DFT results

Crystal  Symmetry  System  Method  Result
Hf4TaN4  I4/m  V as a dilute alloying solute  r²SCAN  dilute heat of solution of V 0.20 eV; E_sol(V) at the solubility limit 0.47 eV; change in crystal volume on incorporating a single vanadium impurity -2.6 Å^3
Zr2TaC2  C2/c  V as a dilute alloying solute  r²SCAN  dilute heat of solution of V 0.41 eV; E_sol(V) at the solubility limit 0.56 eV; change in crystal volume on incorporating a single vanadium impurity -3.5 Å^3
Cu3Sn  P63/mmc  V as a dilute alloying solute  r²SCAN  dilute heat of solution of V 0.50 eV; E_sol(V) at the solubility limit 0.76 eV; change in crystal volume on incorporating a single vanadium impurity 4.5 Å^3; solute–vacancy binding energy of vanadium -0.01 eV
Ta4CN  C2/m  V as a dilute alloying solute  r²SCAN  dilute heat of solution of V -0.19 eV; E_sol(V) at the solubility limit 0.30 eV; change in crystal volume on incorporating a single vanadium impurity -3.2 Å^3
Co3Ga  P63/mmc  V as a dilute alloying solute  r²SCAN  dilute heat of solution of V -0.30 eV; E_sol(V) at the solubility limit 0.60 eV; change in crystal volume on incorporating a single vanadium impurity -2.1 Å^3
TaNb2W2  Cmcm  V as a dilute alloying solute  GGA-PBEsol  dilute heat of solution of V 0.10 eV; E_sol(V) at the solubility limit 0.28 eV; change in crystal volume on incorporating a single vanadium impurity -1.9 Å^3
MoRu3  P63/mmc  V as a dilute alloying solute  r²SCAN  dilute heat of solution of V -0.29 eV; E_sol(V) at the solubility limit 0.45 eV; change in crystal volume on incorporating a single vanadium impurity -2.0 Å^3
Co3N  P6322  dilute V solute  r²SCAN  dilute heat of solution of V -1.40 eV; E_sol(V) at the solubility limit 1.31 eV; change in crystal volume on incorporating a single vanadium impurity 2.1 Å^3